Calculated properties

rhombohedral Al2 Ga3 N2 Sb3 [R3m] / AM05 / density of states within about 0.2 eV of the Fermi energy 0.235 states/eV per atom
triclinic Br2 Nb1 Te2 [P-1], +4.5% (001) biaxial strain / DFT (LDA) / calculated VBM–CBM gap 0.31 eV
rhombohedral Bi1 Na1 O6 Ti2 [R3], same cell size and shape as NaBiHf<sub>2</sub>O<sub>6</sub> / DFT (PBEsol) / lowest optical phonon frequency at Γ (imaginary shown as negative) 31.55 cm-1
tetragonal H5 Ir1 Sr2 [I4mm] / GW (G0W0@HSE06) / calculated minimum direct band gap 1.861 eV
Cu3BiS4 [P-43m] / DFT (r2SCAN) / mass per unit volume 5.413 g/cm^3 / average nearest-neighbour interatomic distance 2.330 Å / lattice constant a 5.451 Å / average nearest-neighbor distance at the 4-coordinate Bi site 2.596 Å
tetragonal Mg1 Sn2 Y1 [P4/mmm] / PET-OMat-S (machine-learned potential) (remark: without LO-TO splitting) / highest-frequency Γ mode without LO–TO splitting 202 cm-1
triclinic B1 Li1 Mg1 O3 [P-1], same cell size and shape as LiCdBO<sub>3</sub> / DFT (PBEsol) / lowest optical phonon frequency at Γ (imaginary shown as negative) 91.77 cm-1 / average ε<sub>∞</sub> 2.687 / long-wavelength refractive index n<sub>∞</sub> averaged over polarisation directions 1.639
HgPbS2 [P-4m2], at 1.5 GPa / DFT (PBEsol) (remark: without LO-TO splitting) / highest-frequency Γ mode without LO–TO splitting 262 cm-1
cubic N1 Ni3 Pt1 [Pm-3m] / OFR2 / cell volume per atom 10.6 A^3/atom
hexagonal YSi<sub>2</sub>, +2.4% strain applied along the [1-100] axis / DFT (r2SCAN) / density of states within about 0.2 eV of the Fermi energy 0.506 states/eV per atom / average Fermi velocity 7.360 10⁵ m/s / stress along the uniaxial loading direction (positive for tension) -1.887 GPa
rhombohedral Cd1 Mg2 Se5 Zn2 [R3m] / hybrid DFT (HSE06) / E<sub>f</sub> -1.05 eV per atom
cubic Co4 Hf3 V1 [Im-3m] / r2SCAN-L / cell volume per atom 15.0 A^3/atom
tetragonal C1 N1 V1 Zr1 [P4/nmm] / BEEF-vdW / density of states within about 0.2 eV of the Fermi energy 0.482 states/eV per atom
Ca2ZnSi [Amm2] / r2SCAN-L / E<sub>f</sub> -0.42 eV per atom
orthorhombic C4 Nb2 Ta1 Ti1 [Pmmm] / DFT (r2SCAN) / cell volume per atom 11.0 A^3/atom
tetragonal Fe2 Hg1 Mg1 N2 Ni4 [I4/mmm] / hybrid DFT (HSE06) / maximum local spin moment 2.993 Bohr magnetons